Calculated properties

Calculations on intermetallic CaRhGa3 in I4mm, tetragonal with r2SCAN+SOC yield a density of states within about 0.4 eV of the Fermi energy of 0.447 states/eV per atom. With GGA-PBEsol, we obtain for ordered Mo2.5W0.5Si in P-4m2, tetragonal a density of states within about 0.4 eV of the Fermi energy of 0.473 states/eV per atom, a GH of 141.1 GPa, a VRH Young's modulus of 361.1 GPa, a highest zone-center phonon frequency of the computed cell of 339.3 cm^-1, an enthalpy of mixing ΔH_mix from the Pm-3n end members Mo3Si and W3Si of -1.681 meV atom⁻¹ and a VRH Poisson's ratio of 0.280. With GFN1-xTB (tight binding), we obtain for Nb2Pt2S6SeTe in Cm, monoclinic (remark: doubtful: it relaxed to a cell whose proportions differ from the given one's by over 8%) a density of states within about 0.4 eV of the Fermi energy of 0.615 states/eV per atom and a highest zone-center phonon frequency of the computed cell of 336.6 cm^-1. Calculations on hexagonal zirconium monophosphide in P63/mmc, hexagonal with SCAN yield a density of states within about 0.4 eV of the Fermi energy of 0.297 states/eV per atom. With GGA-PBEsol, we obtain for a substitutional Hf impurity at the Ta site (Hf_Ta) in C15 TaV2 (1 in every 8 substituted) a density of states within about 0.4 eV of the Fermi energy of 1.370 states/eV per atom. With HSE12, we obtain for a substitutional Ga impurity at the Al site (GaAl) in iron aluminum germanide (FeAlGe) in P42/mmc, tetragonal (25% Ga-doped) a density of states within about 0.4 eV of the Fermi energy of 0.314 states/eV per atom. Calculations on a substitutional Ga impurity at the Si site (Ga_Si) (next to 1 Hf, 5 Si, 1 Ta and 3 V) in hafnium tantalum vanadium silicide (HfTaVSi6) in P2, monoclinic (1 in every 24 substituted) with r²SCAN yield a density of states within about 0.4 eV of the Fermi energy of 0.277 states/eV per atom. With r2SCAN+D3(BJ), we obtain for a neutral Ga vacancy in PdGaF6 in P-1 (32-atom cell) a density of states within about 0.4 eV of the Fermi energy of 0.262 states/eV per atom. Calculations on intermetallic Ru4Rh5 in I4/mmm, tetragonal with mBEEF yield a density of states within about 0.4 eV of the Fermi energy of 0.955 states/eV per atom. Calculations on a neutral Pt vacancy (VPt) (site 2 of 3) in platinum palladium telluride (Pt5PdTe12) in C2/m, monoclinic (cell size N_atoms = 36) with HSE06+D3(BJ) yield a density of states within about 0.4 eV of the Fermi energy of 0.290 states/eV per atom. With TM, we obtain for a neutral W antisite on the Ru site (WRu) in intermetallic WRuCo2 in P4/mmm, tetragonal (cell size N_atoms = 32) a density of states within about 0.4 eV of the Fermi energy of 0.810 states/eV per atom. With LDA, we obtain for intermetallic Mg4Ag3In in P4/mmm, tetragonal a density of states within about 0.4 eV of the Fermi energy of 0.287 states/eV per atom.